DFT results

crystal; space group; system; functional; remark; result; expt.
Hf-Fe-Al compound Hf₃Fe₄Al; R-3m; -; DFT-LDA; doubtful: it includes the strain energy of another functional's geometry; formation energy per atom -0.42 eV atom⁻¹; -
sodium magnesium mercury fluoride (Na₂MgHgF₆); R3; -; HSE06 hybrid DFT; -; calculated band gap Eg 4.40 eV; -
WPd4; I4/m; -; HSE06 hybrid DFT; -; calculated band gap Eg 0.00 eV; -
MgHF; I4₁md; -; DFT (PBEsol); -; formation energy per atom -1.87 eV atom⁻¹; -
SrCa3Ru2Ga2; Cm; -; r2SCAN meta-GGA; -; average volume per atom 29.8 Å³ per atom; -
Ag7Cu; P4/mmm; -; HSE06 hybrid DFT; doubtful: it includes the strain energy of another functional's geometry; formation energy per atom 0.02 eV atom⁻¹; -
TaVCN; R-3m; -; SevenNet-0 (machine-learned potential); -; "elastic constant C44 78.81 GPa; νH 0.387; polycrystalline P-wave velocity 5.485 km/s; transverse acoustic velocity vT in polycrystalline form 2.355 km/s; Debye temperature ΘD from the average sound velocity 367.2 K"; -
InGeP; P63mc; -4.5% biaxial strain in the (11-20) plane, other dimensions held; WC; -; electronic density of states near the Fermi level (within about 0.2 eV) 0.409 states/eV per atom; -
yttrium scandium telluride (YSc₂Te₃); P-3m1; -; SCAN+rVV10; -; electronic density of states near the Fermi level (within about 0.2 eV) 0.680 states/eV per atom; -
Au-Mg compound Au₃Mg; I4/mmm; -; OFR2; -; calculated band gap Eg 0.00 eV; -
aluminum molybdenum oxide (Al₆MoO₁₂); R-3; -; DD-r²SCANH; -; calculated min. direct gap 4.476 eV; -
L12 FePt₃; Pm-3m; at 10 GPa; DFT-LDA; not the ground state; net magnetization 1.01 Bohr magnetons per atom; FePt3 (disordered, Fm-3m) at ambient pressure: saturation moment per atom 1 μB (disordered by plastic deformation, 24.9 at.% Fe)
Hg3MgS4; Amm2; -; PET-OMAD-S (machine-learned potential); -; formation energy per atom -0.49 eV atom⁻¹; -
rock salt CsH; Fm-3m; -; WC; -; "νH 0.189; polycrystalline P-wave velocity 2.445 km/s; transverse acoustic velocity vT in polycrystalline form 1.515 km/s; Debye temperature ΘD from the average sound velocity 158.7 K"; -
LiLu2OsO6; P21/c; -; BEEF-vdW; doubtful: it includes the strain energy of another functional's geometry; formation energy per atom -2.46 eV atom⁻¹; -
Ti-Mo-Cu compound Ti₃Mo₂Cu; P4/mmm; -; r2SCAN meta-GGA; -; "electronic density of states near the Fermi level (within about 0.2 eV) 1.063 states/eV per atom; Hill-averaged shear modulus GH 24.91 GPa; Hill Young's modulus EH 71.02 GPa; elastic constant C11 223.3 GPa; elastic constant C12 142.5 GPa; elastic constant C13 113.8 GPa"; -